ordered TaW0.5Mo2.5N4 [No. 156] by PET-MAD-S 1.6 (machine-learned potential) => shear modulus (Hill average) 165.1 GPa, Young's modulus (Hill average) 410.9 GPa, elastic constant C11 458.4 GPa, elastic constant C12 177.4 GPa, elastic constant C13 144.7 GPa, elastic constant C33 565.3 GPa
Ba2SbAs [Cm] by r2SCAN => density 5.274 g/cm³, mean distance to the nearest neighbour 3.014 Å, mean distance from Sb to its nearest neighbour 2.690 Å, mean distance from As to its nearest neighbour 2.690 Å
MnPdNi3 [No. 8] by r2SCAN => net magnetic moment 1.18 μB/atom
SnZnTe2, neutral Te vacancy (next to 3 Zn) in a sheet, 36-atom cell by HISS (remark: doubtful) => ionization energy 4.95 eV
(010) Cu2SbTe3 surface [No. 9], 7.3 Å thick film by mBEEF => density of states within about 0.2 eV of the Fermi level 0.706 states/eV per atom
Pd5InSb [No. 123] by r2SCAN => lattice constant a 4.070 Å, lattice constant c 7.303 Å
(0001) Co surface [No. 191], 11.2 Å thick film by HSE06 (remark: doubtful: the run may have ended in a false, metastable or unconverged electronic or spin state) => net magnetic moment 1.91 μB/atom
(001) Nb4SbSe8 surface [No. 216], 15.8 Å thick film by HSE06 (remark: doubtful: it includes the strain energy of another functional's geometry) => surface energy 0.11 J/m2
InSnI3 [Cmcm], Br substituting for I (site 2 of 2), 1 in 18 by HSE06 => computed widest gap near the Fermi level 2.153 eV, computed gap between filled and empty levels 2.153 eV
(010) ZnInGeAs3 surface [No. 8], 4.1 Å thick film by r2SCAN => mean distance to the nearest neighbour 2.407 Å, distance between the film's outermost nuclei 2.662 Å, shortest distance between two atoms 2.331 Å
PbCd3S4 [No. 6], neutral missing Pb atom, 32 atoms/cell by HSE06 => computed widest gap near the Fermi level 1.938 eV, computed gap between filled and empty levels 1.938 eV
(101) Ra2TeH2 surface [No. 139], 12.7 Å thick film by HSE06 => surface energy 0.44 J/m2
HfGeO4 [No. 88], substitutional Pd impurity at the Hf site, 1/8 substitution by RS-DDH (remark: doubtful) => computed widest gap near the Fermi level 3.052 eV
TiSnS3Se, neutral missing S atom (site 4 of 6) in a sheet, 36 atoms/cell by GAM (remark: doubtful) => electron affinity 5.33 eV
Cs2SrMnBr6 [No. 164], neutral interstitial Li atom, 30 atoms per supercell, pure elements as reference by HSE06 (remark: doubtful: it includes the strain energy of another functional's geometry) => formation energy 0.72 eV
Co2Pt3Mn4 [C2/m] by MACE-MPA-0 (machine-learned potential) => elastic Debye temperature 328.7 K
TbB12 [No. 225] by PBEsol+SOC => net magnetic moment 0.43 μB/atom
(001) rock-salt NdP surface, 5.8 Å thick film by HSE06 => electron affinity 3.62 eV
VCrIr6 [P-6m2], neutral Ir vacancy (site 1 of 2), 24-atom cell by PBEsol => density of states within about 0.4 eV of the Fermi level 0.698 states/eV per atom
MgTl2SiTe4 [No. 121] by PBEsol => formation energy -0.36 eV/atom
(11-20) CdCN2 surface [No. 166], 5.3 Å thick film by r2SCAN => ionization energy 5.11 eV
Cu11Al [P-62m], Au substituting for Cu (site 4 of 4), 1 in 33 by SevenNet-l3i5 (machine-learned potential) => substitution energy 0.02 eV
Rb2CdFCl3 [No. 71] by DD-RSH-CAM => computed widest gap near the Fermi level 7.388 eV, computed gap between filled and empty levels 7.388 eV
(100) ordered Hf0.8Ti0.2C surface [No. 87], 3.6 Å thick film by PBEsol (remark: doubtful) => density of states within about 0.2 eV of the Fermi level 0.290 states/eV per atom
Ru3CoNi2Al6 [No. 38], substitutional Ag impurity at the Ru site (next to 8 Al, 2 Co, 1 Ni and 3 Ru), 1/6 substitution by vdW-DF3-opt2 => density of states within about 0.4 eV of the Fermi level 0.384 states/eV per atom
ordered Sn0.5Ge0.5 [No. 8], substitutional P impurity at the Ge site (next to 2 Ge and 2 Sn), 1/18 substitution by PBEsol+D3(BJ) (remark: doubtful: it includes the strain energy of another functional's geometry) => substitution energy 0.42 eV
BaAgSi, thin (11-20)-oriented layer, about 11 Å thick, orientation given in the ordered crystal's axes, with copper in place of the outermost silver by vdW-DF3-opt1 => work function 3.22 eV
Ta3WS7Se [No. 8], neutral S interstitial, 36 atoms/cell by HSE06 => density of states within about 0.4 eV of the Fermi level 0.405 states/eV per atom
Y2Sc2CSn2 [I4/mmm], (001) surface, 15.5 Å film by r2SCAN => surface energy 0.63 J/m2
TiTaMo4 [No. 65] by EV93 => density of states within about 0.2 eV of the Fermi level 0.590 states/eV per atom
ordered BaIn0.5Ga1.5Ge2 [No. 115], neutral antisite In on the Ge sublattice (site 3 of 3), 30 atoms per supercell, pure elements as reference by TM (remark: doubtful: it includes the strain energy of another functional's geometry) => formation energy -0.08 eV
Cs4Ti3S14 [C2/c], Hf substituting for Ti (8-fold site), 1 in 6 by HSE06 => computed widest gap near the Fermi level 2.378 eV, computed gap between filled and empty levels 2.378 eV